First-principles data

Crystal  Space group  Case  Method  Result
HfZrSiO6  C2, monoclinic  -  PBE  net moment 0.00 μB per atom
CaBiO2Cl  I4mm  -  PBEsol, harmonic  lowest optical phonon at Γ (negative if imaginary) by PBEsol 68 cm⁻¹; highest phonon at Γ without the LO shift by PBEsol 475 cm⁻¹; lowest phonon among the waves that double the cell (negative if imaginary) by PBEsol 20 cm⁻¹; most imaginary phonon (negative, or 0 if there is none) by PBEsol 0 cm⁻¹; top of the phonon spectrum by PBEsol 590 cm⁻¹; mean phonon frequency by PBEsol 244 cm⁻¹
U5Si3C  P63/mcm  no spin  r2SCAN  density 12.89 g/cm³; cohesive energy 5.65 eV/atom; states at Fermi level 1.62 per eV per atom
TlNO2  Cmc21, orthorhombic  -  G0W0 from r2SCAN (with r2SCAN's spin-orbit coupling added)  calculated least direct gap by G0W0 with spin-orbit coupling 4.74 eV; calculated excess of the least direct gap over the band gap by G0W0 with spin-orbit coupling 0.07 eV
Tl3TaO4  Imm2, orthorhombic  -  HSE06  calculated least direct gap 3.97 eV; density 7.85 g/cm³; energy above competing phases 21 meV/atom
Zn2Ru(CN)6  P-31m  -  r2SCAN  net moment 0.00 μB per atom
LiBaVO4  P63, hexagonal  -  r2SCAN  calculated least direct gap 4.37 eV
Ti3Co4GeSi2  P3m1, trigonal  -  r2SCAN  density 6.44 g/cm³; energy above competing phases 40 meV/atom; cohesive energy 5.26 eV/atom